{"compound": "SnTa3S6", "space_group": "P63/mcm", "system": "electrons", "method": "HSE06 + SOC", "Seebeck coefficient at 300 K (doping 1e+18 per cm³) [μV/K]": 10, "Seebeck coefficient at 300 K (doping 1e+19 per cm³) [μV/K]": 10, "Seebeck coefficient at 300 K (doping 1e+20 per cm³) [μV/K]": 10, "Seebeck coefficient at 300 K (doping 1e+21 per cm³) [μV/K]": 13}
{"compound": "SmBi2O4Br", "space_group": "P4/mmm, no. 123", "system": "temperature: 300 K", "method": "r²SCAN", "lattice thermal conductivity [W/(m K)]": 6.9, "isotopically pure lattice thermal conductivity [W/(m K)]": 6.9, "lattice thermal conductivity in 100 nm grains [W/(m K)]": 4.7, "lattice thermal diffusivity [mm²/s]": 3.4, "isochoric heat capacity [MJ/(m³ K)]": 2.00, "heat capacity weighted anharmonic linewidth percent of frequency": 2.8}
{"compound": "Ca3Fe2TiO8 (calcium iron titanium oxide)", "space_group": "P2_1, no. 4", "method": "r²SCAN+U and HSE06", "highest polar longitudinal frequency [cm-1]": 798}
{"compound": "Li2AgSbS4", "space_group": "I-4, no. 82", "system": "temperature: 300 K", "method": "r²SCAN", "lattice thermal conductivity within one 100 nm grain (a) [W/(m K)]": 0.93, "lattice thermal conductivity within one 100 nm grain (b) [W/(m K)]": 0.93, "lattice thermal conductivity within one 100 nm grain (c) [W/(m K)]": 0.86}
{"compound": "BaGe2As2", "space_group": "P42mc", "method": "r²SCAN+rVV10", "highest phonon frequency [cm-1]": 278, "mean phonon frequency [cm-1]": 147, "Debye temperature of the mean phonon frequency [K]": 282, "widest phonon gap [cm-1]": 15, "zero point energy [meV/atom]": 27.4, "isochoric specific heat at 298 K [J/(g K)]": 0.274}
{"compound": "C4H4Li2O6", "space_group": "C222_1, no. 20", "method": "r²SCAN+rVV10 and r²SCAN", "remark": "signs depend on the cell's orientation", "piezoelectric strain coefficient (d14) [pC/N]": 10.7, "piezoelectric strain coefficient (d25) [pC/N]": -2.5, "piezoelectric strain coefficient (d36) [pC/N]": -2.7}
{"compound": "SrHfF6 (strontium hafnium fluoride)", "space_group": "Cmme, no. 67", "method": "r²SCAN", "remark": "has imaginary modes; without LO-TO splitting", "highest zone-center phonon [cm⁻¹]": 581}
{"compound": "MnNbMoO6", "space_group": "P42nm", "method": "r²SCAN+U and HSE06", "highest polar longitudinal frequency [cm-1]": 825}
{"compound": "Ag3GeSe2S2", "space_group": "C2", "system": "at 300 K", "method": "r²SCAN", "cubic forces at classical thermal displacements percent of harmonic": 26, "four phonon percent of heat carrying phonons scattering": 28, "tunnelling percent of conductivity": 15}
{"compound": "In2Te2Se", "space_group": "I4_1md, no. 109", "method": "r²SCAN + SOC", "undoped Seebeck coefficient with scattering by density of states (900 K) [μV/K]": 143}
{"compound": "Mg30NiVO32 (magnesium nickel vanadium oxide)", "space_group": "P4/mmm, no. 123", "method": "r²SCAN+U", "rms displacement at 298 K (O, c) [Å]": 0.063, "rms displacement at 298 K (O, perpendicular to c) [Å]": 0.063}
{"compound": "LaNiIrO6 (lanthanum nickel iridium oxide)", "space_group": "P312, no. 149", "system": "Ni 2p3/2 core level", "method": "HSE", "binding energy from the valence band top [eV]": 851.80}
{"compound": "V2O4F", "space_group": "Cc, no. 9", "method": "r²SCAN+U and HSE06", "strongest infrared line [cm-1]": 859, "strongest infrared line's intensity [km/mol]": 2230, "total infrared intensity [km/mol]": 8995, "highest polar longitudinal frequency [cm-1]": 1044}
{"compound": "Ba3Rh2HfO9 (barium rhodium hafnium oxide)", "space_group": "P-3m1, no. 164", "system": "temperature: 300 K", "method": "r²SCAN", "frequency below which heat is carried (50%) [cm-1]": 59, "frequency below which heat is carried (90%) [cm-1]": 190}
{"compound": "SrMgSi2P4", "space_group": "I-4", "method": "r²SCAN", "remark": "signs depend on the cell's orientation", "second-harmonic coefficient (d31) [pm/V]": -19.0, "second-harmonic coefficient (d14) [pm/V]": 9.43}
{"compound": "Zn3MoN4", "space_group": "Pmn21", "method": "r²SCAN", "highest phonon frequency [cm-1]": 854, "highest longitudinal phonon frequency at gamma [cm-1]": 849, "mean phonon frequency [cm-1]": 368, "Debye temperature of the mean phonon frequency [K]": 705, "widest phonon gap [cm-1]": 143, "zero point energy [meV/atom]": 68.4}